Formula	Case	Functional	Remark	Solution energy (taking up rock-salt MgO and giving off corundum) [eV per Mg]	Absolute change in vacuum-level offset upon doping [eV]
8-cation-layer α-Al$_{2}$O$_{3}$(01$\bar{1}$2) slab (corundum, R$\bar{3}$c) in vacuum	orientation referred to a 4.8 × 4.8 × 13.0 Å cell, 2×2 in-plane repeat, clean slab, 2 Mg replacing Al and 1 O vacancy per 97 Å² lateral cell, dopants in the central slab layers	PBEsol on r2SCAN+rVV10 geometries	not checked against measurements	1.562	0.26